Calculated properties

## orthorhombic Sr-Ni-Al compound SrNi2Al5 (No. 71)
DFT (r2SCAN) results
reflectivity for light of wavelength 450 nm: 50 %
reflectivity for light of wavelength 550 nm: 51 %
reflectivity for light of wavelength 633 nm: 48 %
reflectivity for light of wavelength 650 nm: 49 %

## monoclinic GaNa3B4O9 (No. 11)
DFT (r2SCAN) results
electron effective mass for density of states calculations: 0.59 m_0
effective density of states for electrons at T = 300 K: 1.1e+19 cm⁻³
energy of the next conduction band above the lowest one: 1.45 eV
hole mass: 6.3 m_0
hole DOS mass m_dh: 8.5 m_0
effective density of states at the valence band edge at 300 K: 6.2e+20 cm⁻³